Relaxed structures from a DFT study of an O vacancy near the interface of Al2SiO5 on GaN(0001)

They can include metastable forms and reference structures, such as a clean host or a free molecule. Learned potentials proposed many of the starting structures, and made any amorphous part.

A periodic cell (Al30Ga75H4N75O75Si15), relaxed in r2SCAN:
274
Lattice="11.4785 0 0 -0.4415 11.47 0 0.5053 -0.5656 23.5528" pbc="T T T"
N 3.613 0.932 0.025
N 7.257 8.606 0.029
N 1.012 10.138 0.043
N 0.5 1.667 0.059
N 2.731 3.974 0.081
N 8.105 5.554 0.058
N 10.31 7.847 0.062
N 9.401 10.875 0.069
Ga 8.483 0.73 0.489
Ga 5.411 1.506 0.483
Ga 7.611 3.737 0.54
Ga 3.646 7.535 0.543
Ga 4.544 4.519 0.573
Ga 1.445 5.309 0.622
Ga 9.896 6.013 0.612
Ga 6.716 6.828 0.616
Ga 5.871 9.83 0.563
Ga 2.833 10.565 0.598
Ga 2.271 2.204 0.686
Ga 10.728 3.005 0.658
Ga 0.608 8.334 0.665
Ga 8.954 9.082 0.714
Ga -0.312 11.385 0.717
N 8.479 0.7 2.473
N 5.409 1.459 2.471
N 7.613 3.75 2.511
N 4.527 4.508 2.548
N 3.625 7.573 2.539
N 5.856 9.891 2.527
N 2.305 2.205 2.612
N 10.703 2.991 2.597
N 1.437 5.306 2.576
N 9.835 6.049 2.568
N 6.733 6.82 2.576
N 0.569 8.345 2.598
N 8.953 9.11 2.634
N 2.766 10.631 2.559
N -0.338 11.389 2.635
Ga 6.723 0.198 3.17
Ga 3.657 0.939 3.198
Ga 8.921 2.478 3.177
Ga 5.847 3.239 3.165
Ga 2.764 4.011 3.191
Ga 11.153 4.779 3.216
Ga 8.053 5.537 3.183
Ga 4.956 6.301 3.175
Ga 1.892 7.073 3.239
Ga 10.279 7.828 3.236
Ga 7.162 8.604 3.208
Ga 4.088 9.353 3.183
Ga 1.011 10.128 3.242
Ga 9.356 10.909 3.225
Ga 0.54 1.711 3.251
N 6.715 0.195 5.137
N 8.92 2.477 5.136
N 5.832 3.246 5.129
N 8.039 5.542 5.142
N 4.943 6.312 5.139
N 4.067 9.372 5.15
N 3.63 0.949 5.16
N 0.534 1.712 5.194
N 2.741 4.009 5.15
N 11.138 4.774 5.159
N 1.865 7.082 5.186
N 10.257 7.846 5.184
N 7.146 8.612 5.162
N 0.985 10.141 5.191
N 9.356 10.909 5.173
Ga 11.565 -0.069 5.833
Ga 8.473 0.706 5.808
Ga 5.391 1.469 5.788
Ga 2.304 2.23 5.809
Ga 10.683 2.993 5.795
Ga 7.596 3.755 5.774
Ga 4.506 4.531 5.775
Ga 1.424 5.288 5.795
Ga 9.809 6.048 5.779
Ga 6.704 6.821 5.783
Ga 3.639 7.592 5.808
Ga 0.547 8.361 5.831
Ga 8.909 9.12 5.802
Ga 5.82 9.882 5.809
Ga 2.751 10.639 5.83
N 5.371 1.476 7.742
N 10.68 2.993 7.745
N 7.59 3.755 7.729
N 4.485 4.542 7.731
N 1.411 5.296 7.738
N 9.808 6.046 7.719
N 6.688 6.827 7.739
N 11.543 -0.068 7.795
N 8.47 0.705 7.763
N 2.279 2.232 7.773
N 3.625 7.605 7.758
N 0.539 8.384 7.785
N 8.892 9.122 7.755
N 5.796 9.886 7.773
N 2.726 10.647 7.802
Ga 8.03 5.558 8.329
Ga 10.231 7.838 8.342
Ga 6.696 0.202 8.384
Ga 3.61 0.967 8.406
Ga 0.504 1.718 8.418
Ga 8.924 2.492 8.39
Ga 5.807 3.272 8.353
Ga 2.726 4.029 8.393
Ga 11.132 4.774 8.375
Ga 4.921 6.318 8.414
Ga 1.865 7.077 8.384
Ga 7.125 8.607 8.41
Ga 9.333 10.89 8.439
Ga 4.037 9.366 8.474
Ga 0.959 10.171 8.473
N 6.68 0.22 10.327
N 5.794 3.289 10.296
N 2.705 4.041 10.35
N 11.139 4.762 10.327
N 8.038 5.574 10.261
N 1.853 7.078 10.309
N 10.233 7.825 10.26
N 3.597 0.993 10.375
N 0.479 1.711 10.38
N 8.932 2.503 10.355
N 4.894 6.319 10.37
N 7.099 8.605 10.368
N 9.29 10.883 10.414
N 4.004 9.37 10.46
N 0.934 10.214 10.494
Ga 7.576 3.807 10.846
Ga 5.375 1.505 10.904
Ga 2.236 2.273 10.941
Ga 9.812 6.056 10.87
Ga 6.675 6.799 10.938
Ga 0.509 8.348 10.868
Ga 8.425 0.73 10.977
Ga 10.684 3.01 11.039
Ga 4.476 4.543 11.013
Ga 1.401 5.329 10.976
Ga 8.894 9.042 11.023
Ga 5.8 9.903 11.021
Ga 11.444 -0.023 11.119
Ga 3.566 7.561 11.137
Ga 2.742 10.702 11.093
H 9.079 8.77 12.515
O 0.574 8.083 12.64
O 7.518 3.788 12.688
O 9.781 5.635 12.708
O 6.771 6.37 12.717
O 5.382 1.713 12.803
O 2.182 2.117 12.81
O 4.168 4.298 12.807
O 5.711 10.216 12.788
O 8.258 1.01 12.857
O 11.088 3.098 12.931
O 1.192 5.38 12.884
O 3.409 7.262 12.93
O 11.001 0.37 12.981
O 2.924 11.143 12.986
Al 7.049 2.228 13.392
Al 3.734 1.595 13.522
Al 11.13 4.774 13.515
Al 8.162 5.41 13.48
Al 0.606 1.732 13.757
Al 9.403 0.101 13.934
Al 2.225 6.455 13.877
Si 0.501 8.704 14.104
O 7.985 10.008 14.094
Si 6.281 9.943 14.25
Si 2.083 10.474 14.29
Si 4.304 4.462 14.383
Al 6.295 6.888 14.388
O 1.712 0.406 14.62
O 8.092 6.994 14.634
O 10.484 8.901 14.601
O 8.697 4.461 14.837
O 5.848 8.486 14.777
O 3.978 2.846 14.928
O 5.583 5.319 14.863
Al 8.804 8.589 14.918
O 1.092 7.385 14.991
O 7.073 2.357 15.067
O 3.036 5.311 15.084
O 11.185 5.093 15.32
O 5.918 11.069 15.332
O 9.698 0.642 15.518
O 0.497 2.239 15.494
O 3.127 10.214 15.486
Si 9.682 4.682 16.018
Al 1.071 0.732 16.314
Al 0.096 6.675 16.455
O 8.624 9.134 16.519
Si 6.72 2.489 16.573
O 0.656 10.479 16.67
Al 3.607 2.462 16.803
O 9.911 3.249 16.768
O 5.327 1.658 16.91
O 9.69 6.079 16.911
Al 6.18 -0.064 16.995
O 2.048 3.502 17.043
Al 2.929 5.085 16.966
O 2.731 0.915 17.088
Al 9.529 1.35 17.067
Al 0.316 3.114 17.168
Al 2.808 10.624 17.153
O 6.941 3.882 17.291
O 1.556 6.175 17.338
O 7.64 1.334 17.464
O 11.262 8.066 17.487
O 4.291 3.987 17.558
O 3.94 6.626 17.643
O 11.362 1.299 17.768
O 6.753 6.737 17.759
Si 0.472 9.43 17.883
Si 8.289 9.615 17.972
O 6.692 10.096 17.976
O 4.362 10.794 18.032
O 2.136 9.107 18.051
Al 8.494 6.647 18.243
O 9.453 -0.358 18.326
Al 2.434 7.36 18.372
Si 5.342 6.88 18.512
Al 5.749 4.137 18.556
O 11.372 4.015 18.68
O 8.553 8.321 18.921
Al 10.904 0.177 19.189
O 9.247 2.411 19.151
O 8.914 5.183 19.208
Al 5.4 9.969 19.214
O 11.427 10.231 19.155
O 4.938 8.265 19.261
Al 7.611 1.736 19.414
Si 9.923 3.949 19.372
O 6.276 2.845 19.624
O 5.396 5.581 19.551
O 2.106 6.971 19.982
O 7.079 0.175 20.069
O 10.773 0.894 20.88
O 10.336 3.699 21.023
O 5.35 10.001 21.053
O 1.82 -0.37 21.317
O 7.831 2.144 21.283
O 1.506 2.564 21.318
O 2.365 4.736 21.291
O 9.41 7.241 21.324
O 6.355 7.504 21.343
O 8.036 9.827 21.312
O 4.688 2.668 21.398
Si 2.41 6.375 21.45
O 2.932 9.004 21.368
Si 6.325 2.987 21.486
O 6.745 4.536 21.497
Al 5.668 5.885 21.505
O 0.36 6.038 21.462
O 4.054 6.68 21.498
O 0.233 8.659 21.451
Si 6.76 10.78 21.475
Al 9.574 2.137 21.552
Al 0.54 4.222 21.584
Al 4.615 8.424 21.56
Al 7.954 8.111 21.668
Al 0.903 0.993 21.75
Al 3.121 3.227 21.782
Si 1.535 9.586 21.819
Si 10.902 7.308 21.857
H 4.056 0.36 22.558
H 8.553 5.014 22.59
H 9.919 10.234 22.602
N 7.2 -0.339 23.239
N 9.52 1.941 23.432
N 6.368 2.695 23.391
N 2.332 6.53 23.367
N 11.709 4.171 23.499
N 5.49 5.724 23.529
N 4.646 8.745 23.503

A periodic cell (Al30Ga75H4N75O75Si15, charge +2), relaxed in HSE06:
274
Lattice="11.4785 0 0 -0.4415 11.47 0 0.5053 -0.5656 23.5528" pbc="T T T"
N 3.602 0.952 0.024
N 0.501 1.662 0.043
N 0.979 10.168 -0.002
N 2.705 3.995 0.097
N 8.083 5.549 0.085
N 10.292 7.854 0.061
N 7.222 8.582 0.061
N 9.375 10.865 0.089
Ga 8.464 0.706 0.538
Ga 5.409 1.503 0.484
Ga 7.604 3.737 0.573
Ga 4.524 4.524 0.582
Ga 1.424 5.335 0.634
Ga 9.875 6.018 0.628
Ga 6.681 6.812 0.644
Ga 3.607 7.549 0.554
Ga 5.849 9.829 0.582
Ga 2.799 10.589 0.598
Ga 2.264 2.222 0.696
Ga 10.737 3.009 0.682
Ga 0.585 8.354 0.66
Ga 8.925 9.073 0.729
Ga -0.343 11.392 0.722
N 8.465 0.702 2.507
N 5.4 1.467 2.474
N 7.603 3.756 2.537
N 3.605 7.586 2.547
N 5.838 9.897 2.544
N 2.292 2.218 2.619
N 10.699 3.002 2.614
N 4.514 4.516 2.559
N 1.42 5.323 2.586
N 9.822 6.058 2.583
N 6.712 6.822 2.6
N 0.551 8.364 2.594
N 8.934 9.115 2.646
N 2.745 10.645 2.558
N -0.356 11.402 2.64
Ga 6.706 0.204 3.186
Ga 3.645 0.953 3.202
Ga 8.914 2.484 3.194
Ga 5.832 3.247 3.178
Ga 2.746 4.027 3.201
Ga 11.143 4.795 3.239
Ga 8.04 5.547 3.203
Ga 4.935 6.311 3.189
Ga 1.872 7.09 3.245
Ga 10.264 7.84 3.246
Ga 7.145 8.608 3.223
Ga 4.068 9.364 3.191
Ga 0.993 10.142 3.249
Ga 9.342 10.909 3.244
Ga 0.532 1.72 3.265
N 5.821 3.259 5.145
N 6.706 0.209 5.153
N 3.623 0.967 5.169
N 0.527 1.728 5.208
N 8.915 2.49 5.155
N 2.724 4.029 5.167
N 11.131 4.796 5.188
N 8.032 5.562 5.167
N 4.928 6.329 5.156
N 1.85 7.098 5.193
N 10.245 7.863 5.196
N 7.14 8.625 5.181
N 4.057 9.383 5.164
N 0.971 10.155 5.198
N 9.343 10.916 5.194
Ga 11.552 -0.053 5.835
Ga 8.464 0.718 5.819
Ga 5.384 1.482 5.797
Ga 2.297 2.248 5.815
Ga 10.678 3.01 5.806
Ga 7.59 3.77 5.776
Ga 4.492 4.546 5.778
Ga 1.419 5.315 5.823
Ga 9.802 6.074 5.801
Ga 6.689 6.838 5.795
Ga 3.617 7.602 5.819
Ga 0.533 8.373 5.835
Ga 8.902 9.128 5.826
Ga 5.815 9.896 5.809
Ga 2.739 10.655 5.825
N 7.59 3.779 7.735
N 4.473 4.559 7.737
N 11.527 -0.043 7.797
N 8.462 0.723 7.788
N 5.375 1.49 7.764
N 2.279 2.254 7.791
N 10.679 3.018 7.765
N 1.414 5.339 7.787
N 9.806 6.086 7.752
N 6.672 6.855 7.764
N 3.601 7.609 7.782
N 0.525 8.398 7.787
N 8.889 9.132 7.798
N 5.804 9.906 7.783
N 2.72 10.659 7.798
Ga 5.804 3.301 8.337
Ga 8.024 5.584 8.321
Ga 6.696 0.215 8.394
Ga 3.61 0.974 8.399
Ga 0.504 1.734 8.413
Ga 8.918 2.514 8.387
Ga 2.724 4.051 8.406
Ga 11.128 4.804 8.374
Ga 4.907 6.327 8.419
Ga 1.837 7.135 8.445
Ga 10.245 7.871 8.4
Ga 7.119 8.63 8.428
Ga 4.044 9.374 8.43
Ga 0.939 10.179 8.445
Ga 9.327 10.907 8.45
N 5.796 3.333 10.277
N 11.142 4.806 10.336
N 8.032 5.609 10.254
N 10.26 7.868 10.348
N 6.691 0.226 10.39
N 3.615 0.981 10.375
N 0.486 1.729 10.396
N 8.931 2.53 10.366
N 2.7 4.061 10.391
N 4.884 6.315 10.39
N 1.812 7.18 10.423
N 7.076 8.645 10.437
N 4.034 9.362 10.408
N 0.901 10.231 10.416
N 9.28 10.897 10.439
Ga 7.573 3.842 10.832
Ga 5.386 1.551 10.874
Ga 2.263 2.255 10.927
Ga 9.795 6.087 10.857
Ga 6.666 6.811 10.934
Ga 8.45 0.763 10.998
Ga 10.696 3.05 10.992
Ga 4.471 4.545 11.033
Ga 1.403 5.382 10.962
Ga 5.751 9.938 10.975
Ga 2.696 10.656 11
Ga 11.453 -0.029 11.085
Ga 3.587 7.587 11.137
Ga 0.485 8.461 11.08
Ga 8.89 9.068 11.071
H 9.043 8.736 12.57
O 5.527 1.891 12.704
O 7.566 3.855 12.68
O 9.77 5.689 12.696
O 6.801 6.424 12.718
O 2.269 2.034 12.805
O 2.769 10.305 12.775
O 8.293 1.049 12.896
O 11.183 3.191 12.904
O 4.157 4.142 12.903
O 1.172 5.624 12.866
O 3.549 7.204 12.933
O 0.391 8.95 12.911
O 11.02 0.394 12.966
O 5.367 10.335 13.221
Al 7.121 2.313 13.405
Al 11.155 4.886 13.438
Al 0.63 1.753 13.543
Al 8.18 5.413 13.497
Al 3.939 2.147 13.551
Al 2.298 6.568 13.906
Al 9.453 0.217 13.987
Si 3.778 10.64 13.951
O 8.085 10.045 14.087
O 4.039 0.672 14.424
Al 6.317 6.926 14.358
Si 4.301 4.616 14.454
Si 0.318 8.749 14.466
Si 6.448 10.023 14.462
O 8.06 6.863 14.712
O 8.752 4.387 14.818
O 5.563 5.458 14.882
O 6.133 8.529 14.895
O 1.291 7.539 15.011
O 10.42 8.074 14.951
Al 8.702 8.455 15.041
O 7.029 2.392 15.09
O 4.084 3.108 15.105
O 2.993 5.389 15.095
O 0.825 1.507 15.199
O 11.189 5.233 15.207
O 3.585 9.807 15.323
O 6.623 -0.374 15.574
O 9.645 0.759 15.596
O 0.573 9.978 15.698
Si 9.759 4.743 15.941
Al 11.47 6.733 16.334
Al 1.017 0.492 16.534
O 8.646 9.256 16.542
Si 6.631 2.49 16.589
Al 3.582 2.3 16.732
O 10.173 3.347 16.692
O 2.77 0.61 16.935
O 1.923 3.348 16.867
O 9.679 6.046 16.925
Al 3.214 10.479 16.878
O 5.314 1.592 16.977
Al 2.828 4.972 16.957
Al 9.526 1.627 17.066
Al 6.396 -0.024 17.216
O 6.735 3.883 17.318
O 1.438 6.079 17.274
Si 0.641 9.369 17.289
O 7.661 1.392 17.513
Al 0.336 3.192 17.501
O 11.332 8.052 17.524
O 3.857 6.474 17.606
O 2.232 9.057 17.616
O 4.053 3.798 17.723
O 11.351 1.439 17.778
O 6.697 6.686 17.77
O 4.502 10.731 18.032
Si 8.391 9.55 18.075
O 0.288 10.731 18.067
Al 8.423 6.548 18.249
O 6.814 10.081 18.168
Al 2.353 7.287 18.274
Si 5.262 6.755 18.477
Al 5.561 4.005 18.631
O 9.171 10.914 18.569
O 11.407 4.09 18.919
O 8.617 8.183 18.888
O 9.268 2.489 19.004
Al 11.036 0.193 19.142
O 8.881 5.161 19.25
O 4.83 8.156 19.159
Al 5.408 9.769 19.192
Al 7.675 1.811 19.506
Si 9.9 3.978 19.489
O 5.291 5.505 19.551
O 6.258 2.8 19.68
O 2.077 7.027 19.926
O 7.266 0.274 20.219
O 10.795 0.941 20.819
O 5.401 9.978 20.978
O 1.592 -0.432 21.127
O 10.305 3.686 21.102
O 7.922 2.346 21.282
O 1.52 2.572 21.316
O 2.341 4.76 21.265
O 6.297 7.512 21.337
O 2.917 9.108 21.334
O 8.047 9.746 21.346
O 4.683 2.762 21.422
Si 2.345 6.401 21.41
O 9.377 7.19 21.355
O 0.191 8.648 21.396
Si 6.331 3.045 21.517
O 6.712 4.598 21.505
Al 5.594 5.905 21.53
O 0.374 6.061 21.456
O 3.989 6.729 21.486
Si 6.81 10.746 21.484
Al 0.538 4.23 21.596
Al 4.572 8.459 21.609
Al 0.903 1.009 21.744
Al 9.602 2.122 21.66
Al 7.914 8.049 21.718
Al 3.111 3.274 21.803
Si 1.48 9.592 21.779
Si 10.871 7.303 21.862
H 4.067 0.39 22.558
H 8.519 5.009 22.62
H 9.868 10.222 22.625
N 7.196 -0.362 23.249
N 6.369 2.7 23.392
N 2.3 6.552 23.36
N 9.518 1.913 23.497
N 11.694 4.178 23.505
N 5.447 5.737 23.539
N 4.614 8.767 23.514

A periodic cell (Al30Ga75H4N75O75Si15, charge +2), relaxed in HSE06:
274
Lattice="11.4785 0 0 -0.4415 11.47 0 0.5053 -0.5656 23.5528" pbc="T T T"
N 3.603 0.943 0.034
N 4.957 6.299 0.001
N 0.997 10.147 0.045
N 0.494 1.671 0.078
N 2.711 3.984 0.11
N 8.088 5.546 0.088
N 10.293 7.851 0.071
N 7.233 8.583 0.068
N 9.385 10.865 0.093
Ga 8.468 0.708 0.529
Ga 5.408 1.498 0.482
Ga 7.603 3.733 0.573
Ga 4.527 4.52 0.587
Ga 1.432 5.323 0.645
Ga 9.877 6.017 0.629
Ga 6.693 6.81 0.649
Ga 3.622 7.544 0.563
Ga 5.862 9.832 0.588
Ga 2.811 10.582 0.615
Ga 2.264 2.212 0.704
Ga 10.729 3.01 0.694
Ga 0.589 8.344 0.673
Ga 8.936 9.075 0.734
Ga -0.331 11.387 0.728
N 8.463 0.697 2.502
N 5.4 1.459 2.475
N 7.6 3.749 2.538
N 5.842 9.891 2.547
N 2.295 2.208 2.627
N 10.693 2.995 2.623
N 4.515 4.509 2.562
N 1.423 5.312 2.594
N 9.819 6.051 2.584
N 6.715 6.817 2.603
N 3.609 7.578 2.554
N 0.552 8.35 2.606
N 2.752 10.636 2.572
N -0.355 11.394 2.646
N 8.934 9.109 2.65
Ga 6.706 0.199 3.183
Ga 3.648 0.945 3.202
Ga 8.909 2.477 3.191
Ga 5.832 3.238 3.174
Ga 2.75 4.015 3.199
Ga 11.14 4.786 3.23
Ga 8.038 5.538 3.198
Ga 4.938 6.301 3.186
Ga 1.875 7.079 3.244
Ga 10.262 7.831 3.242
Ga 7.145 8.602 3.22
Ga 4.073 9.355 3.19
Ga 0.994 10.133 3.244
Ga 9.34 10.906 3.235
Ga 0.532 1.714 3.259
N 5.817 3.247 5.142
N 6.698 0.199 5.152
N 3.622 0.956 5.167
N 0.524 1.72 5.202
N 8.906 2.48 5.152
N 2.728 4.013 5.162
N 11.125 4.782 5.176
N 8.023 5.549 5.16
N 4.929 6.313 5.151
N 1.851 7.082 5.191
N 10.238 7.851 5.191
N 7.129 8.614 5.178
N 4.056 9.371 5.16
N 0.967 10.144 5.194
N 9.334 10.911 5.183
Ga 11.544 -0.061 5.812
Ga 8.455 0.71 5.808
Ga 5.379 1.473 5.795
Ga 2.295 2.233 5.807
Ga 10.671 2.998 5.791
Ga 7.581 3.76 5.771
Ga 4.491 4.533 5.775
Ga 1.414 5.291 5.797
Ga 9.794 6.055 5.778
Ga 6.686 6.825 5.788
Ga 3.623 7.589 5.802
Ga 0.529 8.359 5.814
Ga 8.892 9.122 5.802
Ga 5.808 9.888 5.806
Ga 2.738 10.644 5.81
N 10.668 3.001 7.749
N 7.575 3.768 7.731
N 4.471 4.546 7.736
N 9.792 6.056 7.724
N 11.513 -0.052 7.771
N 8.445 0.713 7.775
N 5.365 1.481 7.762
N 2.276 2.233 7.783
N 1.405 5.299 7.752
N 6.668 6.839 7.76
N 3.61 7.593 7.761
N 0.518 8.374 7.769
N 8.87 9.126 7.769
N 5.786 9.895 7.787
N 2.714 10.647 7.781
Ga 5.795 3.287 8.345
Ga 11.119 4.786 8.349
Ga 8.016 5.567 8.317
Ga 10.214 7.846 8.331
Ga 6.682 0.209 8.386
Ga 3.605 0.956 8.397
Ga 0.496 1.722 8.39
Ga 8.905 2.504 8.368
Ga 2.721 4.03 8.391
Ga 4.906 6.312 8.418
Ga 1.848 7.084 8.372
Ga 7.107 8.615 8.406
Ga 4.02 9.358 8.42
Ga 0.93 10.174 8.391
Ga 9.313 10.899 8.419
N 8.913 2.523 10.338
N 5.787 3.317 10.29
N 11.129 4.786 10.311
N 8.027 5.598 10.255
N 1.831 7.101 10.322
N 10.213 7.84 10.267
N 6.668 0.216 10.389
N 3.606 0.954 10.374
N 0.478 1.716 10.371
N 2.702 4.039 10.373
N 4.882 6.306 10.396
N 7.059 8.631 10.417
N 3.992 9.345 10.413
N 0.879 10.21 10.36
N 9.261 10.895 10.403
Ga 7.567 3.833 10.836
Ga 9.796 6.069 10.846
Ga 0.488 8.384 10.802
Ga 5.367 1.537 10.903
Ga 2.259 2.239 10.904
Ga 1.391 5.339 10.943
Ga 6.663 6.8 10.937
Ga 5.724 9.92 10.911
Ga 11.438 -0.041 11.035
Ga 8.432 0.761 10.976
Ga 10.675 3.031 10.959
Ga 4.462 4.535 11.037
Ga 8.877 9.066 11.017
Ga 2.656 10.638 11.01
Ga 3.556 7.559 11.122
H 9.056 8.764 12.515
O 0.609 8.431 12.643
O 5.511 1.914 12.732
O 7.598 3.882 12.685
O 9.825 5.731 12.716
O 6.831 6.438 12.729
O 2.257 2.078 12.775
O 2.561 10.373 12.804
O 11.037 0.362 12.921
O 8.302 1.1 12.855
O 11.117 3.16 12.863
O 4.152 4.186 12.921
O 1.173 5.512 12.86
O 3.465 7.21 12.92
O 5.159 10.36 13.243
Al 7.126 2.342 13.408
Al 0.614 1.76 13.483
Al 11.149 4.819 13.476
Al 8.224 5.45 13.498
Al 3.912 2.198 13.575
Al 9.436 0.194 13.92
Al 2.228 6.533 13.876
O 7.887 10.135 13.955
Si 3.597 10.672 13.982
Si 0.126 8.455 14.09
O 3.917 0.716 14.444
Al 6.366 6.953 14.37
Si 6.282 10.081 14.43
Si 4.299 4.674 14.473
O 10.265 8.983 14.595
O 8.145 6.978 14.671
O 8.772 4.446 14.839
O 5.572 5.509 14.893
O 6.096 8.556 14.852
Al 8.562 8.665 14.921
O 0.982 7.421 14.964
O 0.818 1.68 15.149
O 7.042 2.42 15.093
O 4.08 3.169 15.128
O 2.985 5.455 15.116
O 11.232 5.14 15.269
O 3.387 9.833 15.346
O 9.652 0.697 15.524
O 6.501 -0.349 15.576
Si 9.79 4.651 15.995
Al 1.116 0.646 16.434
O 0.737 10.378 16.366
Al 11.543 6.609 16.544
O 8.45 9.33 16.467
Si 6.681 2.517 16.603
O 10.142 3.228 16.722
Al 3.606 2.371 16.782
O 1.917 3.404 16.917
Al 2.943 10.483 16.913
O 2.788 0.771 17.032
O 5.326 1.658 16.995
Al 2.855 4.998 17.006
O 9.751 5.997 16.957
Al 9.52 1.322 17.105
Al 6.237 0.017 17.208
O 6.767 3.917 17.326
O 11.216 8.107 17.35
O 1.534 6.145 17.388
O 7.648 1.398 17.515
Al 0.318 3.108 17.51
O 3.945 6.483 17.596
Si 0.544 9.418 17.681
O 11.448 1.3 17.784
O 4.075 3.845 17.763
O 6.774 6.759 17.806
O 2.175 9.029 17.856
Si 8.292 9.655 17.993
O 4.363 10.718 17.997
O 6.715 10.147 18.187
O 9.511 -0.323 18.31
Al 8.503 6.629 18.275
Al 2.525 7.336 18.383
Si 5.329 6.774 18.487
Al 5.598 4.026 18.643
O 8.667 8.327 18.822
O 11.4 4.071 18.891
O 0.083 10.291 18.929
O 9.291 2.473 19.093
Al 10.958 0.14 19.225
O 4.788 8.149 19.167
Al 5.288 9.796 19.176
O 8.924 5.207 19.267
Al 7.681 1.821 19.514
Si 9.907 3.983 19.502
O 5.354 5.53 19.559
O 6.265 2.807 19.688
O 2.101 6.996 19.983
O 7.293 0.29 20.238
O 10.778 0.907 20.879
O 5.391 9.988 20.966
O 10.319 3.701 21.117
O 1.747 -0.376 21.294
O 7.911 2.353 21.311
O 1.505 2.58 21.338
O 2.349 4.756 21.307
O 9.396 7.233 21.336
O 6.316 7.522 21.337
O 8.052 9.758 21.342
O 4.688 2.769 21.43
O 0.22 8.665 21.446
O 2.935 9.067 21.367
Si 6.335 3.045 21.532
O 6.726 4.597 21.521
Al 5.622 5.909 21.546
O 0.368 6.06 21.479
Si 2.376 6.394 21.462
O 4.021 6.715 21.518
Si 6.806 10.747 21.479
Al 0.542 4.237 21.623
Al 4.594 8.455 21.628
Al 9.597 2.134 21.658
Al 7.928 8.066 21.732
Al 0.907 1.013 21.778
Al 3.11 3.26 21.815
Si 1.517 9.597 21.823
Si 10.887 7.319 21.871
H 4.044 0.369 22.569
H 8.52 5.002 22.622
H 9.887 10.221 22.629
N 7.196 -0.368 23.249
N 6.366 2.697 23.405
N 2.312 6.544 23.382
N 9.516 1.918 23.5
N 11.698 4.178 23.527
N 4.631 8.763 23.53
